[r2SCAN+rVV10] orthorhombic Bi1 Ca1 Ga1 In1 [Pmmm, No. 47]: elastic constant (C11) = 68.8 GPa, elastic constant (C12) = 36.4 GPa, elastic constant (C13) = 29.8 GPa, elastic constant (C22) = 66.3 GPa, elastic constant (C23) = 33.9 GPa, elastic constant (C33) = 58.1 GPa
[r2SCAN+U] inverse spinel NiFe2O4 [Imma]: elastic constant (C11) = 319 GPa, elastic constant (C12) = 128 GPa, elastic constant (C13) = 151 GPa, elastic constant (C22) = 303 GPa, elastic constant (C23) = 164 GPa, elastic constant (C33) = 273 GPa
[r2SCAN] monoclinic La4 N1 P1 S2 [P2/m, No. 10]: elastic constant (C46) = 18.2 GPa
[r2SCAN] monoclinic As2 Cl1 Nd5 O10 [C2/m, No. 12]: elastic constant (C46) = 8.2 GPa
[r2SCAN] HfTiSi [P4/nmm]: elastic constant (C11) = 192 GPa, elastic constant (C12) = 139 GPa, elastic constant (C13) = 79.5 GPa, elastic constant (C33) = 320 GPa, elastic constant (C44) = 98.1 GPa, elastic constant (C66) = 137 GPa
[r2SCAN] cubic Ni6 Si1 Y12 [Im3̄, No. 204]: elastic constant (C11) = 96.4 GPa, elastic constant (C12) = 42.8 GPa, elastic constant (C44) = 23.6 GPa
[r2SCAN] orthorhombic Al1 Si1 Y1 [Cmcm, No. 63]: elastic constant (C11) = 191 GPa, elastic constant (C12) = 62.1 GPa, elastic constant (C13) = 36.5 GPa, elastic constant (C22) = 174 GPa, elastic constant (C23) = 38.2 GPa, elastic constant (C33) = 204 GPa
[r2SCAN+rVV10] triclinic C₇H₈N₆O₂S [P1̄, No. 2]: elastic constant (C24) = 0.2 GPa, elastic constant (C25) = -1.8 GPa, elastic constant (C26) = -1.4 GPa, elastic constant (C34) = 3.0 GPa, elastic constant (C35) = -11.2 GPa, elastic constant (C36) = 0.5 GPa
[r2SCAN+rVV10] monoclinic barium titanium trisulfide [P2₁/m, No. 11]: elastic constant (C11) = 62.6 GPa, elastic constant (C12) = 29.1 GPa, elastic constant (C13) = 28.2 GPa, elastic constant (C22) = 126 GPa, elastic constant (C23) = 25.6 GPa, elastic constant (C33) = 71.8 GPa
[r2SCAN] orthorhombic Au1 Nb2 W1 [Cmmm, No. 65]: elastic constant (C11) = 297 GPa, elastic constant (C12) = 170 GPa, elastic constant (C13) = 185 GPa, elastic constant (C22) = 296 GPa, elastic constant (C23) = 152 GPa, elastic constant (C33) = 306 GPa
[r2SCAN] Hf4Zn3Ga [Pmm2]: elastic constant (C44) = 82.7 GPa, elastic constant (C55) = 76.1 GPa, elastic constant (C66) = 121 GPa
[r2SCAN] γ-tricalcium orthophosphate: elastic constant (C11) = 182 GPa, elastic constant (C12) = 72.3 GPa, elastic constant (C13) = 67.7 GPa, elastic constant (C33) = 249 GPa, elastic constant (C44) = 35.1 GPa, elastic constant (C14) = -4.3 GPa
[r2SCAN] La2O(CN2)2 [C2/c]: elastic constant (C11) = 168 GPa, elastic constant (C12) = 65.2 GPa, elastic constant (C13) = 67.5 GPa, elastic constant (C22) = 163 GPa, elastic constant (C23) = 77.3 GPa, elastic constant (C33) = 145 GPa
[r2SCAN] orthorhombic C4 N1 Ti5 [Immm, No. 71]: elastic constant (C11) = 552 GPa, elastic constant (C12) = 132 GPa, elastic constant (C13) = 130 GPa, elastic constant (C22) = 554 GPa, elastic constant (C23) = 129 GPa, elastic constant (C33) = 552 GPa
[r2SCAN] Y2FeSn4 [Amm2]: elastic constant (C44) = 25.1 GPa, elastic constant (C55) = 18.7 GPa, elastic constant (C66) = 34.9 GPa
[r2SCAN] monoclinic Au1 La2 Pd1 [P2₁/m, No. 11]: elastic constant (C44) = 18.4 GPa, elastic constant (C55) = 9.4 GPa, elastic constant (C66) = 21.1 GPa, elastic constant (C15) = 1.2 GPa, elastic constant (C25) = 6.6 GPa, elastic constant (C35) = -3.2 GPa
[r2SCAN] orthorhombic Rh2 Sr1 Y1 Zn1 [Imm2, No. 44]: elastic constant (C44) = 21.2 GPa, elastic constant (C55) = 27.8 GPa, elastic constant (C66) = 43.1 GPa
[r2SCAN] monoclinic dialuminum triselenide [Cc, No. 9]: elastic constant (C44) = 23.2 GPa, elastic constant (C55) = 22.1 GPa, elastic constant (C66) = 20.6 GPa, elastic constant (C15) = -3.1 GPa, elastic constant (C25) = -0.8 GPa, elastic constant (C35) = -5.5 GPa
[r2SCAN+U+rVV10] monoclinic C₆H₁₀CoN₂O₈ [C2/c, No. 15]: elastic constant (C44) = 3.7 GPa, elastic constant (C55) = 21.2 GPa, elastic constant (C66) = 8.1 GPa, elastic constant (C15) = 8.8 GPa, elastic constant (C25) = -4.6 GPa, elastic constant (C35) = 24.5 GPa
[r2SCAN] tetragonal ordered Sn₀.₇₅Ge₀.₂₅ [P4̄m2, No. 115]: elastic constant (C11) = 90.4 GPa, elastic constant (C12) = 18.4 GPa, elastic constant (C13) = 33.8 GPa, elastic constant (C33) = 76.6 GPa, elastic constant (C44) = 36.6 GPa, elastic constant (C66) = 21.0 GPa
[r2SCAN] orthorhombic B11 Ta8 [Imm2, No. 44]: elastic constant (C11) = 541 GPa, elastic constant (C12) = 178 GPa, elastic constant (C13) = 178 GPa, elastic constant (C22) = 589 GPa, elastic constant (C23) = 147 GPa, elastic constant (C33) = 590 GPa
[r2SCAN] tetragonal Ga1 Ge7 Zr4 [I4̄m2, No. 119]: elastic constant (C11) = 231 GPa, elastic constant (C12) = 86.4 GPa, elastic constant (C13) = 65.0 GPa, elastic constant (C33) = 177 GPa, elastic constant (C44) = 83.3 GPa, elastic constant (C66) = 112 GPa
[r2SCAN] tetragonal Pt3 Ti1 Zn2 [P4/mmm, No. 123]: elastic constant (C11) = 328 GPa, elastic constant (C12) = 113 GPa, elastic constant (C13) = 164 GPa, elastic constant (C33) = 254 GPa, elastic constant (C44) = 97.7 GPa, elastic constant (C66) = 64.2 GPa
[r2SCAN+rVV10] monoclinic As1 B1 F1 H4 N1 O4 [Cc, No. 9]: elastic constant (C44) = 23.9 GPa, elastic constant (C55) = 24.1 GPa, elastic constant (C66) = 35.8 GPa, elastic constant (C15) = 2.1 GPa, elastic constant (C25) = -1.3 GPa, elastic constant (C35) = -1.2 GPa